Computed values

Q: What does LAK on r2SCAN geometries give for an O atom (neighbours Ga at 1.86 Å (which has 4 O), Ga at 1.87 Å (4 O), In at 2.10 Å (4 O); 2.46 Å from the defect) at interstitial H (charge -1; as H on metal; nearest metals Ga at 1.8 Å, In at 1.9 Å, Ga at 2.8 Å, Ga at 3.0 Å and Zn at 3.2 Å) in amorphous In-Ga-Zn oxide (In:Ga:Zn = 1:4:1) (remark: such values missed their lab check; a learned potential made the glass; usually not the lowest form at this charge)?
A: The ¹⁷O quadrupole coupling constant (C_Q) is 2.88 MHz and the quadrupolar asymmetry is 0.42.

Q: What does r2SCAN with semicore states give for an O atom (bonded to 1 In and 2 Ga at 1.82 to 2.15 Å) in non-crystalline In-Ga oxide of metal composition In:Ga = 1:5 (undefected host, quenched structure no. 4) (remark: such values missed their lab check; a learned potential made the glass)?
A: The ¹⁷O quadrupole coupling constant (C_Q) is 6.12 MHz.

Q: What does r2SCAN with semicore states give for an O atom (bonded to 1 Ga and 3 Zn at 1.89 to 2.22 Å) in amorphous In-Ga-Zn oxide (In:Ga:Zn = 2:1:2) (defect-free, quenched sample 6) (remark: such values missed their lab check; a learned potential made the glass)?
A: The ¹⁷O quadrupole coupling constant (C_Q) is -2.02 MHz.

Q: What does LAK on r2SCAN geometries give for an O atom (bonded to 1 In and 2 Ga; 2.46 Å from the defect) at an O vacancy with one H 4.2 Å away (charge -1; as H on metal; the missing O was bonded to 2 In and 2 Ga; the metals nearest to the vacant site are In at 1.6 Å, Zn at 1.8 Å, Ga at 1.9 Å, Ga at 3.1 Å and Ga at 3.6 Å) in amorphous mixed oxide of indium, gallium and zinc in the atomic proportions 2:3:1 (remark: such values missed their lab check; a learned potential made the glass; it may ionize in a larger cell; metals trap two of the electrons, and in HSE06 such forms are almost never as stable as charge +1)?
A: The ¹⁷O quadrupole coupling constant (C_Q) is 5.06 MHz.

Task: estimate the r2SCAN result for an O atom (bonded to 2 In and 2 Zn; 3.59 Å from the defect) at an O vacancy holding one H (charge +1; as H on metal; the missing O was bonded to 3 In and 1 Zn; nearest metals Zn at 1.8 Å, In at 2.2 Å, In at 2.3 Å, In at 2.8 Å and In at 2.9 Å) in amorphous In-Zn oxide (In:Zn = 1:1) (remark: such values missed their lab check; a learned potential made the glass).
Answer: ¹⁷O quadrupole coupling constant (C_Q) 1.67 MHz and quadrupolar asymmetry 0.81

Q: What does r2SCAN with semicore states give for an O atom (bonded to 2 Ga and 1 Zn at 1.85 to 1.94 Å) in amorphous In-Ga-Zn oxide (In:Ga:Zn = 1:3:2) (defect-free, quenched sample 6) (remark: such values missed their lab check; a learned potential made the glass; the sign means little, as η is near 1)?
A: The ¹⁷O quadrupole coupling constant (C_Q) is 5.82 MHz.

Q: What does r2SCAN with semicore states give for an O atom (bonded to 2 In and 1 Zn at 1.94 to 2.15 Å) in non-crystalline In-Zn oxide of metal composition In:Zn = 2:1 (undefected host, quenched structure no. 3) (remark: such values missed their lab check; a learned potential made the glass)?
A: The ¹⁷O quadrupole coupling constant (C_Q) is 4.04 MHz.

Task: estimate the LAK on r2SCAN geometries result for an O atom (bonded to 3 Ga; 2.93 Å from the defect) at an O vacancy (charge 0; the missing O was bonded to 3 Ga; nearest metals Ga at 1.4 Å, Ga at 1.6 Å, Ga at 2.3 Å, Ga at 3.1 Å and Ga at 3.6 Å) in Ga2O3 with an amorphous structure (remark: such values missed their lab check; a learned potential made the glass).
Answer: ¹⁷O quadrupole coupling constant (C_Q) 6.06 MHz

Task: estimate the LAK on r2SCAN geometries result for an O atom (bonded to 3 In; 2.82 Å from the defect) at an O vacancy holding one H (charge +1; as H on metal; the missing O was bonded to 4 In; nearest metals In at 2.0 Å, In at 2.2 Å, In at 2.4 Å, In at 2.6 Å and In at 3.3 Å) in non-crystalline In-Ga oxide of metal composition In:Ga = 3:1 (remark: such values missed their lab check; a learned potential made the glass).
Answer: ¹⁷O quadrupole coupling constant (C_Q) 4.95 MHz

Q: What does LAK on r2SCAN geometries give for an O atom (bonded to 2 Ga and 1 Zn at 1.84 to 1.96 Å) in non-crystalline Ga-Zn oxide of metal composition Ga:Zn = 1:1 (undefected host, quenched structure no. 6) (remark: such values missed their lab check; a learned potential made the glass)?
A: The ¹⁷O quadrupole coupling constant (C_Q) is 4.27 MHz.

Task: estimate the r2SCAN result for an O atom (neighbours Ga at 1.86 Å (which has 4 O), Zn at 1.91 Å (4 O), In at 2.03 Å (5 O); 2.88 Å from the defect) at an O vacancy holding one H (charge -1; as H on metal; the missing O was bonded to 1 In, 1 Ga and 2 Zn; nearest metals In at 1.6 Å, Ga at 1.6 Å, Zn at 2.5 Å, Ga at 2.9 Å and Zn at 2.9 Å) in amorphous In-Ga-Zn oxide (In:Ga:Zn = 1:1:2) (remark: such values missed their lab check; a learned potential made the glass; metals trap two of the electrons, and in HSE06 such forms are almost never as stable as charge +1).
Answer: ¹⁷O quadrupole coupling constant (C_Q) 5.34 MHz and quadrupolar asymmetry 0.14

Task: estimate the r2SCAN with semicore states result for an O atom (bonded to 2 Ga and 1 Zn at 1.84 to 2.08 Å) in non-crystalline Ga-Zn oxide of metal composition Ga:Zn = 5:1 (undefected host, quenched structure no. 8) (remark: such values missed their lab check; a learned potential made the glass).
Answer: ¹⁷O quadrupole coupling constant (C_Q) 5.34 MHz